## Hf2PSeSCl, 2D sheet
PBE results
remark: doubtful
EA: 5.03 eV

## InGaN2 (space group R-3m), (11-20) surface, 6.3 Å film
optB88-vdW results
remark: doubtful: it includes the strain energy of another functional's geometry
surface formation energy: 1.37 J/m²

## Fe2Ni (space group Immm)
r²SCAN results
magnetization M: 2.09 μB/atom

## NbW2 (space group Cmmm), (010) face, d_slab = 6.8 Å
PBE results
surface formation energy: 2.98 J/m²

## GaAlNAs (space group R3m), (11-20) face, d_slab = 3.6 Å
r2SCAN+rVV10 results
remark: doubtful: it includes the strain energy of another functional's geometry
surface formation energy: 0.38 J/m²

## Sb2Te3 (space group R-3m), sheet, 2 layers
PBE+D4 results
EA: 4.27 eV

## GeSi2N4 (space group P21/m), (100) face, d_slab = 13.5 Å
PBEsol results
EA: 5.69 eV

## Zn6Se2STe3 (space group P31m)
PBEsol results
B_0: 57 GPa

## hexagonal-diamond germanium (space group P63/mmc), (11-20) face, slab thickness 16.2 Å, H-passivated
PBE results
surface formation energy with respect to the bulk and H2 molecules: 0.327 J/m²

## GeSi3 (space group Amm2), As substituting for Ge, under +0.75% of biaxial strain in the (11-20) plane, 1 in 8
PBEsol results
substitution energy E_sub: 0.35 eV

## xenotime-type lutetium orthophosphate, (110) face, d_slab = 7.2 Å
r²SCAN results
EA: 2.61 eV

## InGaPAs (space group Pm), Si substituting for As (site 2 of 3), 1 in 6
PBE results
substitution energy E_sub: 1.35 eV